DFT results

When an Al vacancy near the interface of Si3N4 on the polar faces of Al0.25Ga0.75N (3.2 Å into the Al0.25Ga0.75N from interface 1, the metal face, (0001), of Al0.25Ga0.75N against Si3N4, at a site bonded to 4 N) is calculated with DFT-HSE06 (remark: one site in one model; a broken-symmetry spin state; this method missed its lab check), the ε(+1/0) − E_VBM, Al0.25Ga0.75N is 0.90 eV, the CTL (+1/0) depth below the Al0.25Ga0.75N CBM is 2.82 eV, the defect level (+1/0) above E_V of a-Si3N4 is 0.12 eV and the E_c − E(+1/0), amorphous Si3N4 is 4.32 eV.